Computed values

compound; case; method; remark; result
methanol adsorbed on clean GaAs(110); adsorbed without dissociation, 0.74/nm²; ωB97M-V//r2SCAN+rVV10; the same calculation in r2SCAN+rVV10 missed its lab check; adsorption energy, defined as E(adsorbate/surface) − E(surface) − E(free adsorbate) -1.03 eV
amorphous In-Ga-Zn oxide (In:Ga:Zn = 2:1:1); "O atom (bonded to 2 In and 2 Ga; 3.13 Å from the defect) at an O vacancy (charge +2; the missing O was bonded to 2 In, 1 Ga and 1 Zn; nearest metals In at 2.1 Å, Zn at 2.4 Å, Ga at 2.4 Å, In at 2.7 Å and In at 3.5 Å)"; LAK on r2SCAN geometries; "such values missed their lab check; a learned potential made the glass; the structure isn't a minimum in HSE06"; NQCC C_Q for ¹⁷O 3.28 MHz
the 180° domain wall on (010) in polar orthorhombic (Pca21) HfO2; with the tetragonal pattern reversed and the polar layers shifted by half a cell, at -3% biaxial strain across the polar axis; DFT-r2SCAN; not checked against measurements; "γDW 307.8 mJ/m²; barrier for rigid one-step wall motion, O staying in its cation tetrahedron 425.5 mJ/m²; polarization change across the domain wall, O staying in its cation tetrahedron 124.2 μC cm⁻²"
isolated system of one neutral sulfur atom and one neutral tantalum atom; lowest-energy electronic solution found, head-on encounter, energy as ECM; scalar-relativistic CCSD(T); not checked against measurements; r_min(E = 1000 eV) 0.577 Å